Computed values

Compound	Space group	System	Theory	Remark	ΔE_sub [eV]
intermetallic HfRh2Ga	I4/mmm	point defect Ru(Rh), 1 in 16	BEEF-vdW	doubtful: it includes the strain energy of another functional's geometry	0.47
rocksalt HfC	-	point defect Au(Hf), 1 in 16	optPBE-vdW	-	7.05
2H ε-GaSe	-	point defect Hf(Ga) (site 1 of 2), 1 in 16	rVV10	doubtful	0.67
cesium rubidium bromide (CsRb4Br5)	Immm	point defect Ba(Rb) (site 2 of 2), 1 in 12	GGA-PBEsol	-	0.55
hafnium indium gallium nitride (Hf4InGaN2)	P-6m2	point defect O(N), 1 in 8	MACE-MPA-0 (machine-learned potential)	-	-1.13
Ba3Zr2TaO9	P-3m1	N substituting for O (next to 2 Zr), 1 in 18	r2SCAN+rVV10	-	2.83
Fe2Al3Si	Fd-3m	Tl substituting for Al, 1 in 12	LDA	doubtful: it includes the strain energy of another functional's geometry	2.03
Ga2In2SSe3	P3m1	point defect Zn(In) (next to 1 In and 3 S), 1 in 8	r2SCAN+rVV10	doubtful: it includes the strain energy of another functional's geometry	0.64
rocksalt PbSe	-	point defect Ni(Pb), 1 in 16	r2SCAN+rVV10	doubtful: it includes the strain energy of another functional's geometry	1.90
Pd2AuSi4	R-3m	Al substituting for Si (7-fold site), 1 in 28	GGA-PBEsol	-	-0.55
Ti5Si4	P41212	Ga substituting for Si (site 2 of 2), 1 in 16	HSE06	-	0.93
alpha-AuTi	-	point defect Pb(Au), 1 in 16	r2SCAN+SOC	doubtful: it includes the strain energy of another functional's geometry	1.33
wolframite-type WMgO4	P2/c	point defect In(W), 1 in 4	r²SCAN	doubtful	9.26
magnesium arsenide (Mg4As3)	I-43d	point defect Pb(Mg), 1 in 16	PET-OMat-S (machine-learned potential)	-	1.50
stannite HgCu2SiTe4	-	point defect As(Te), 1 in 16	PET-OMat-S (machine-learned potential)	-	0.37
magnesium beryllium selenide (MgBeSe2)	Cm	point defect Cl(Se) (next to 1 Be), 1 in 24	GGA-PBEsol	-	0.91
chalcopyrite ZnSiAs2	-	point defect Ir(Si), 1 in 8	PET-OMat-S (machine-learned potential)	-	1.56
hafnium tungsten silicide (HfWSi)	Pnma	point defect Ni(Si), 1 in 8	HSE06	-	1.53
NiAg2Al5	R3m	Au substituting for Ag (next to 6 Ag and 6 Al), 1 in 8	WC	doubtful: it includes the strain energy of another functional's geometry	-0.46
magnesium cadmium zinc oxide (Mg2CdZnO4)	P3m1	point defect N(O) (next to 1 Cd and 3 Zn), 1 in 16	GGA-PBEsol	-	4.30
A15 AuNb3	-	point defect Bi(Nb), 1 in 24	GAM	-	0.92
L12 Ru3Nb	Pm-3m	point defect Lu(Nb), 1 in 8	GGA-PBEsol	doubtful	1.00
Hg7Se3Te4	Cm	point defect Ga(Hg) (site 6 of 7), 1 in 21	PET-MAD-S 1.6+D3(BJ) (machine-learned potential)	-	-0.61
NiAs-type IrSb	-	point defect Pt(Ir), 1 in 24	PET-OMat-S (machine-learned potential)	-	-0.50